Calculated properties

| compound | symmetry | case | functional | remark | Si-29 contact hyperfine constant [MHz] | anisotropic HF interaction constant b for ²⁹Si (defined by A∥ = a + 2b) [MHz] |
|---|---|---|---|---|---|---|
| beta-Si₃N₄ | - | O interstitial complexed with an O interstitial, charge -1, spin 1/2, about C1 symmetry, nucleus: Si with 4 N at 1.72 to 1.75 Å, 2.65 Å from the atom with the most spin | HSE06 hybrid DFT | the isotropic part lacks core polarization | -54.4 | -4.79 |
| diamond cubic Si | Fd-3m, no. 227 | C interstitial complexed with a C interstitial, charge -1, spin 1/2, about Cs symmetry, nucleus: Si with 4 Si at 2.32 to 2.36 Å, 3.14 Å from the atom with the most spin, mean of 2 alike | r2SCAN on HSE06 geometries | the isotropic part lacks core polarization | -39.5 | -4.43 |